DFT results

Crystal  Symmetry  Functional  Formation energy [eV per atom]
Fe₈O₉(OH)₆  C2  r2SCAN+U+rVV10  -1.5
Cs₉Au₇Sn₂  P4̄2m  r²SCAN  -0.3
NiSnSb₂S₆  P1̄  r2SCAN+rVV10  -0.4
MnRuGa6  Cmmm  r²SCAN  -0.2